First-principles data

Al(CH3CH(CH2)CH3)3 adsorbed on Al-terminated θ-CuAl2(001) precovered with 1.6 hfac per nm², 1.83 nm² cell, hfac: hexafluoroacetylacetonate by rev-vdW-DF2 (remark: the surface itself rearranges; it may split as it lands) → longest Al-C bond length within the adsorbate 2.01 Å, longest C-C bond length within the adsorbate 1.54 Å, C-H bond length within the adsorbate 1.14 Å
Al(CH3)3 adsorbed on Mo(321) precovered with 7.2 CH3 per nm², 1.11 nm² cell by rev-vdW-DF2 (remark: it may split as it lands; the search may have missed a lower arrangement of the layer) → longest Al-C bond length within the adsorbate 1.98 Å